When an O atom (of a hydroxyl; neighbours Ga at 1.87 Å (which has 4 O), Zn at 2.01 Å (4 O); H at 0.969 Å; 0.97 Å from the defect) at interstitial H (charge -1; as a hydroxyl; nearest metals Ga at 2.4 Å, Zn at 2.5 Å, Zn at 2.9 Å, Zn at 2.9 Å and Ga at 3.1 Å) in InGaZnO4 (amorphous, quench rate = 3 K/ps) is calculated with LAK ΔSCF on r2SCAN geometries (remark: a learned potential made the glass; metals trap two of the electrons, and in HSE06 such forms are almost never as stable as charge +1; without the cell's charged background, about 0.2 eV higher per unit of positive charge), the core-level O 1s binding-energy shift (relative to its element's mean in the defect-free film) is 1.92 eV.